Calculated properties

Q: What does r2SCAN molecular dynamics give for one impact of a neutral 25 eV Xe atom on bare (1̄11)-oriented monoclinic HfO₂ surface (normal impact, aimed 0.1 Å from the top Hf atom, perpendicular distances of the path 1.69 Å to O level with the top and 0.10 Å to Hf 0.9 Å below the top, slab temperature 0 K) (remark: not checked against measurements; one trajectory, not a mean)?
A: The exit angle of the reflected Xe (from the normal) is 17 degrees and the scattering angle of the reflected Xe (from its incident direction) is 163 degrees.

Q: What does LDA give for rock-salt MgO with 1 Zr on Mg sites and 1 Mg vacancy in a 16-formula-unit supercell (most stable configuration found, fully relaxed, I4/mmm symmetry, pseudocubic a ≤ b ≤ c) (remark: the same calculation in r2SCAN+rVV10 missed its lab check)?
A: The soft-mode frequency along a is 267 cm-1, the soft-mode frequency along b is 267 cm-1, the soft-mode frequency along c is 286 cm-1, the soft-mode share of the ionic permittivity along a is 0.13, the soft-mode share of the ionic permittivity along b is 0.13 and the soft-mode share of the ionic permittivity along c is 0.41.

Task: estimate the PW6B95-D3(BJ)//ωB97X-D3(BJ) result for the gas-phase abstraction TaH3Cp2 + Cl → TaH2Cp2 + HCl (remark: the same calculation in ωB97M-V missed its lab check on transition metals' reaction enthalpies; strong spin-orbit coupling is left out).
Answer: reaction enthalpy at 298 K -165.6 kJ/mol

Task: estimate the HSE06 ΔSCF on r2SCAN+rVV10 geometries result for a C atom (bonded to H and 2 C) of intact adsorbed acetylacetone (enol) on C-type (bixbyite) In₂O₃(111) without adsorbates (areal coverage of 0.56 per square nanometer) (remark: not checked against measurements; at best metastable, as a reacted form is lower).
Answer: core-level C 1s binding-energy shift (relative to C bonded to H and 2 C in gaseous Hacac) -1.46 eV

Task: estimate the LAK on r2SCAN geometries result for a Ga atom (bonded to 4 O; 3.20 Å from the defect) at interstitial H (charge -1; as H on metal; nearest metals In at 1.8 Å, In at 2.3 Å, In at 2.7 Å, In at 3.0 Å and Ga at 3.2 Å) in amorphous phase of In-Ga-Zn-O with 3:1:1 cation stoichiometry (remark: such values missed their lab check; a learned potential made the glass; usually not the lowest form at this charge).
Answer: quadrupole coupling C_Q of ⁷¹Ga -15.5 MHz

Q: What does HSE06 give for a pair made of substitutional gallium on the tin site and a missing oxygen atom in rutile O₂Sn (charge +2, spin 1/2, about Cs symmetry, nucleus: Sn with 6 O at 2.02 to 2.21 Å, 2.21 Å from the atom with the most spin) (remark: the isotropic part lacks core polarization)?
A: The principal ¹¹⁹Sn hyperfine value (smallest in size) is 92.7 MHz, the principal ¹¹⁹Sn hyperfine value (middle in size) is 95.3 MHz and the principal ¹¹⁹Sn hyperfine value (largest in size) is 108 MHz.

Q: What does r2SCAN molecular dynamics give for the recoil ejection of H from the surface of Si(111), with one H on each top Si atom, then modified (added HCl: 3.5 per nm²) (kick along the outward normal to the H atom, which has 1 H-Si bond to the surface and lies 0.20 Å below the highest atom, 1.15 nm² cell at 0 K) (remark: not checked against measurements)?
A: The outward kinetic energy left to the H once it has escaped (estimated after a recoil of 4.468 eV) is 0.17 eV and the outward kinetic energy left to the H once it has escaped (estimated after a recoil of 5.656 eV) is 1.49 eV.

Task: estimate the rev-vdW-DF2 result for the deposition of HfSi₂(s) from HfBr₄(g) and 4 SiH₂Cl₂(g), releasing 2 SiBr₂(g) and 8 HCl(g) (remark: this method missed its lab check, putting depositions too far uphill).
Answer: electronic reaction energy 9.31 eV, reaction free energy with each gas at 1 bar (200 °C) 6.02 eV, reaction free energy with each gas at 1 bar (300 °C) 5.38 eV and reaction free energy with each gas at 1 bar (400 °C) 4.73 eV

Task: estimate the ωB97M-V/SMD//B3LYP-D4 result for the wet-etch step in which aqueous F⁻ breaks the Si-Br bond of Si(SiH₃)₃-Br (a model cluster for silicon previously etched with a halogen) (plus 4 explicit H2O, etchant conc. 1 M, proceeding associatively) (remark: this method missed its lab check; no saddle was found, so a constrained structure stands in for it).
Answer: electronic energy of the first transition state relative to the separated reactants (Si-F forms) -32.5 kJ/mol and electronic energy of the second transition state relative to the separated reactants (Si-Br breaks) -108.0 kJ/mol

Task: estimate the HSE06 result for substitutional bismuth on the selenium site in ordered Mg₀.₅Zn₀.₅Se (space group No. 115) (chemically ordered alloy) (remark: spin-orbit coupling matters here, and is left out; the host's gap may be too narrow; not checked against measurements).
Answer: transition level above valence band (+3/+1) 0.43 eV, transition level below conduction band (+3/+1) 2.51 eV, transition level above valence band (+1/0) 1.08 eV, transition level below conduction band (+1/0) 1.87 eV, transition level above valence band (0/-1) 1.79 eV and transition level below conduction band (0/-1) 1.16 eV

Task: estimate the HSE06 result for substitutional platinum on the yttrium site in rhombohedral FOY (remark: spin-orbit coupling matters here, and is left out; less sure for a partly filled d or f shell; the carriers may be the host's own; a charge may not be stable; the host's gap may be too narrow).
Answer: transition level above valence band (+3/+2) 0.51 eV and transition level below conduction band (+3/+2) 6.13 eV

Q: What does r2SCAN ΔSCF give for the nearest metal to an H on metal at an O vacancy holding two H (charge +2) in am-Ga₂O₃ (remark: not checked against measurements; a learned potential made the glass; without the cell's charged background, about 0.2 eV higher per unit of positive charge)?
A: The core-level Ga 2p binding-energy shift (relative to its element's mean in the defect-free film, mean over 8 sites where that is Ga) is 0.33 eV, the core-level Ga 2p binding-energy shift (relative to its element's mean in the defect-free film, lowest of 8 sites where that is Ga) is -0.34 eV, the core-level Ga 2p binding-energy shift (relative to its element's mean in the defect-free film, highest of 8 sites where that is Ga) is 0.61 eV, the core-level Ga 2p binding-energy shift (relative to its element's mean in the defect-free film, mean over the 4 sites where it's bonded to 3 O and 1 H) is 0.16 eV and the core-level Ga 2p binding-energy shift (relative to its element's mean in the defect-free film, mean over the 4 sites where it's bonded to 4 O and 1 H) is 0.49 eV.

Task: estimate the HSE06 (relaxed in HSE06) + transition-state theory with r2SCAN prefactors result for H interstitial in amorphous In-W-O (In:W = 5:1) (independent structural model 1 with 165 atoms) (remark: a learned potential made the glass; the activation energy is too high, to judge by measurements on In-Ga-Zn oxides).
Answer: log10 of the defect's diffusivity in cm²/s (at 100 °C, Fermi level at the conduction band minimum, with trapping at charge -1) -19.0, log10 of the defect's diffusivity in cm²/s (at 200 °C, Fermi level at the conduction band minimum, with trapping at charge -1) -15.3, log10 of the defect's diffusivity in cm²/s (at 300 °C, Fermi level at the conduction band minimum, with trapping at charge -1) -12.8 and log10 of the defect's diffusivity in cm²/s (at 400 °C, Fermi level at the conduction band minimum, with trapping at charge -1) -11.1

Task: estimate the PBEsol result for the band of the antisymmetric deformation of CH3 bonded to Si (6 modes per cell) at the reacting site before the step O-SiMe3* + WF6 → O-WF5* + SiMe3F (earlier: SiMe3(NMe2) binds at O-H and loses NMe2 as HNMe2) on α-cristobalite SiO2(101) with 4.9 single silanols per nm² (1.6 nm² cell) (remark: not checked against measurements; rough, from few k-points).
Answer: infrared intensity (per cell, summed over both in-plane directions) 6.3 km/mol

Task: estimate the r2SCAN result for a Zn atom (bonded to 4 O; 2.62 Å from the defect) at interstitial H (charge +1; as a hydroxyl; nearest metals Ga at 2.4 Å, Zn at 2.5 Å, Zn at 2.6 Å, Ga at 2.8 Å and Ga at 3.1 Å) in amorphous Ga-Zn oxide (Ga:Zn = 2:1) (remark: not checked against measurements; a learned potential made the glass; without the cell's charged background, about 0.2 eV higher per unit of positive charge; with the core hole its sign may differ).
Answer: initial-state Zn 1s binding-energy shift (relative to its element's mean in the defect-free film) 0.45 eV and initial-state Zn 1s binding-energy shift (relative to the same atom without the defect) 0.66 eV

Task: estimate the RPBE on r2SCAN geometries result for Au substituted at the Ti position in non-crystalline Ru₅₀Ti₅₀ (averaged over sites) (remark: not checked against measurements; a learned potential made the glass; only 1 site gave a value).
Answer: substitution energy (against bulk Au and bulk Ti) 0.88 eV

Task: estimate the r2SCAN result for a single interstitial Re atom in a-W₃₉Si₂₃N₃₈ (largest interstitial voids as initial sites, relaxed, arithmetic mean over sites) (remark: a learned potential made the glass).
Answer: Bader charge of Re (at the easiest hop's saddle) -0.04 e, Bader volume of Re (at the easiest hop's saddle) 18.0 Å³, magnetic moment of Re (at the easiest hop's saddle) 0 μB and distance from Re to its nearest atom (at the easiest hop's saddle) 2.05 Å

Task: estimate the HSE06-D3//r2SCAN+rVV10 result for ZrCl4 adsorbed on fluorinated rutile GeO2(110), with 5.6 terminal F and 5.6 bridging F per nm² (coverage 0.93 per nm², intact) (remark: not checked against measurements; depends on the slab's thickness).
Answer: adsorption energy (negative if bound) -0.67 eV

Q: What does RPBE on r2SCAN+rVV10 geometries give for a short-circuited MoN(0001)/Zn₀.₆₇Mg₀.₃₃O(0001)/MoN(0001) capacitor with a wurtzite film and N-terminated electrodes (8-cation-layer monodomain film, minority cations ordered in zigzag chains, sharp interfaces, NiAs-structure MoN electrodes strained to the film lattice) (remark: the same calculation in HSE06 missed its lab check; an electrode reconstructed; carriers spilled into the film in r2SCAN+rVV10, so barriers and fields reflect a pinned band edge, not the interface)?
A: The electron barrier (interface that the polarization points away from) is 1.92 eV, the electron barrier (interface that the polarization points toward) is 1.43 eV, the hole barrier (interface that the polarization points away from) is -0.07 eV and the hole barrier (interface that the polarization points toward) is 0.42 eV.

Q: What does r2SCAN give for an O atom (bonded to 2 In and 2 Zn; 3.09 Å from the defect) at interstitial H (charge +1; as a hydroxyl; nearest metals Zn at 2.4 Å, In at 2.5 Å, Zn at 2.5 Å, In at 2.6 Å and Zn at 3.0 Å) in amorphous InZnO_x (In/Zn = 1/3) (remark: such values missed their lab check; a learned potential made the glass)?
A: The quadrupole coupling C_Q of ¹⁷O is 2.64 MHz and the field-gradient asymmetry η is 0.43.

Q: What does harmonic transition-state theory on RPBE//rev-vdW-DF2 give for the reaction CH2C(CH)CH2* → CH2CCH* + CH2* on Al-terminated Ni2Al3(10-11)?
A: The log10 of the forward rate constant in s⁻¹ (200 °C) is -4.5, the log10 of the forward rate constant in s⁻¹ (300 °C) is -1.4, the log10 of the forward rate constant in s⁻¹ (400 °C) is 0.8 and the log10 of the backward rate constant in s⁻¹ (300 °C, per site at unit coverages) is -3.4.

Task: estimate the r2SCAN result for a Zn atom (bonded to 4 O; 3.91 Å from the defect) at an O vacancy with one H 2.3 Å away (charge -1; as H on metal; the missing O was bonded to 1 Ga and 3 Zn; the metals nearest to the vacant site are Zn at 1.3 Å, Ga at 1.5 Å, Zn at 2.0 Å, Zn at 2.4 Å and Zn at 3.5 Å) in amorphous GaZnO_x (Ga/Zn = 1/5) (remark: such values missed their lab check; a learned potential made the glass; metals trap two of the electrons, and in HSE06 such forms are almost never as stable as charge +1).
Answer: quadrupole coupling C_Q of ⁶⁷Zn -14.3 MHz and field-gradient asymmetry η 0.48

Q: What does HSE06 give for an O vacancy near the interface of nitrided SiO2 on Si0.75Ge0.25(110) strained to Si (3.4 Å into the amorphous SiO2 from interface 1, at a site bonded to 2 Si, Fermi level at the VBM of Si0.75Ge0.25, against O2 molecules) (remark: one site in one model; not checked against measurements)?
A: The formation energy (charge +2) is 7.48 eV, the formation energy (charge +1) is 7.29 eV and the formation energy (charge 0) is 5.54 eV.

Task: estimate the r2SCAN result for Sb on As's site at the perfect screw dislocation in AsGa (space group No. 216) (Burgers vector 1/2⟨110⟩, line along ⟨110⟩, core structure: glide set, reconstructed with a double period, one defect per 16.0 Å of line) (remark: this method missed its lab check in Si).
Answer: binding energy to the dislocation (positive if they attract, charge 0) 0.35 eV

Q: What does HSE06 at r2SCAN's lattice give for N on Te's site in ZnTe (space group F-43m) (charge -1, Td symmetry, local vibrational mode: the highest of 2, 3-fold degenerate)?
A: The harmonic wavenumber (64-site cell, one k-point) is 519 cm-1.

Q: What does r2SCAN with a full core hole give for an O atom (neighbours In at 2.07 Å (which has 5 O), In at 2.13 Å (6 O), In at 2.14 Å (6 O), In at 2.30 Å (6 O)) in amorphous In-Ga-Zn oxide (In:Ga:Zn = 2:3:1) (defect-free, quenched sample 4, 1 eV broadening, energy scale calibrated to ZnO's measured peak) (remark: not checked against measurements; a learned potential made the glass)?
A: The peak cross-section of the O K-edge absorption (1st of 4 peaks) is 1.36 Mb, the peak cross-section of the O K-edge absorption (2nd of 4 peaks) is 0.76 Mb, the peak cross-section of the O K-edge absorption (3rd of 4 peaks) is 0.70 Mb and the peak cross-section of the O K-edge absorption (4th of 4 peaks) is 0.49 Mb.

Task: estimate the binary-encounter-Bethe (BEB) theory on G0W0 levels//ωB97X-D3(BJ) result for gaseous Hf(tBu)Cl3 (name: (tert-butyl)trichlorohafnium) (remark: not checked against measurements).
Answer: total electron-impact ionization cross section at 70 eV 26.0 Å², total electron-impact ionization cross section at 100 eV 25.0 Å², total electron-impact ionization cross section at 200 eV 19.4 Å², total electron-impact ionization cross section at 500 eV 11.2 Å² and total electron-impact ionization cross section at 1000 eV 6.74 Å²

Q: What does r2SCAN give for an In atom (bonded to 5 O; to 6 O without the defect; 3.93 Å from the defect) at an O vacancy with one H 2.2 Å away (charge -1; as H on metal; the missing O was bonded to 1 In, 1 Ga and 1 Zn; the metals nearest to the vacant site are In at 1.6 Å, Ga at 1.7 Å, Zn at 2.5 Å, Zn at 2.7 Å and Ga at 3.7 Å) in amorphous InGaZnO4 (remark: not checked against measurements; a learned potential made the glass; metals trap two of the electrons, and in HSE06 such forms are almost never as stable as charge +1; without the cell's charged background, about 0.2 eV higher per unit of positive charge; with the core hole its sign may differ)?
A: The initial-state In 1s binding-energy shift (relative to its element's mean in the defect-free film) is -0.09 eV and the initial-state In 1s binding-energy shift (relative to the same atom without the defect) is -0.52 eV.

Task: estimate the HSE06 ΔSCF result for an O atom (bonded to 1 H at 0.99 Å, 1 Al at 1.99 Å, 1 Zn at 2.07 Å and 1 In at 2.39 Å; bonded to the added H; 0.7 Å into the amorphous In3GaZn2O8 from the interface) at an In vacancy with added 2 H (charge +1; 1.5 Å into the amorphous In3GaZn2O8 from the interface) in a stack of amorphous Al2O3 on amorphous In3GaZn2O8 (remark: atoms' shifts narrowly missed their lab check; one small model of the interface; includes a wider rearrangement of the stack).
Answer: core-level O 1s binding-energy shift (relative to the mean line inside the amorphous In3GaZn2O8 without the defect) 1.42 eV

Q: What does r2SCAN give for a pair made of substitutional boron on the carbon site and substitutional sulfur on the carbon site in 4H-CSi (4H polytype, charge +1, Cs symmetry, atom: the defect's B, with 4 Si as neighbours)?
A: The on-site force constant (stiffest axis, with all other atoms held) is 30.2 eV/Å², the on-site force constant (middle axis, with all other atoms held) is 27.1 eV/Å² and the on-site force constant (softest axis, with all other atoms held) is 23.9 eV/Å².

Q: What does transition-state theory with Eckart tunneling on ωB97M-V//ωB97X-D3(BJ) give for Pt(CH₃)₂(CO)₂ + SiCl₂ → Pt(SiCl₂CH₃)(CH₃)(CO)₂ (insertion, gas phase) (remark: this method missed its lab check on rates; overstated, as the saddle lies below the reactants; may be far slower at low pressure)?
A: The log10 of the reaction probability per collision (100 °C, high-pressure limit) is -5.8, the log10 of the reaction probability per collision (200 °C, high-pressure limit) is -5.9, the log10 of the reaction probability per collision (300 °C, high-pressure limit) is -5.9 and the log10 of the reaction probability per collision (400 °C, high-pressure limit) is -5.9.

Q: What does DD-PBE0 on HSE06 geometries give for substitutional iron on the lanthanum site in A-type La₂O₃ (charge +2, spin 7/2, about Cs symmetry, nucleus: O with 1 Fe at 1.91 Å and 3 La at 2.36 to 2.43 Å, 1.91 Å from the atom with the most spin)?
A: The isotropic ¹⁷O hyperfine coupling a is -8.56 MHz, the axial ¹⁷O hyperfine coupling b (A∥ = a + 2b) is -1.91 MHz, the quadrupole coupling eQVzz/h of ¹⁷O is -1.97 MHz and the net spin on the atom (in its Voronoi cell) is 0.194 electrons.